First-principles data

Formula & Symmetry & System & Functional & Remark & Result \\
\hline
aluminum antimonide & F$\bar{4}$3m & +1.5% biaxial strain parallel to (110) & PET-OMAD-S (machine-learned potential) & - & energy relative to the unstrained structure 4.327 meV per atom; ⟨σ$_∥$⟩ (tension positive) 1.611 GPa \\
HfCu$_2$ & P6/mmm & +0.75% biaxial strain parallel to (0001) & r2SCAN & doubtful & energy relative to the unstrained structure 1.457 meV per atom \\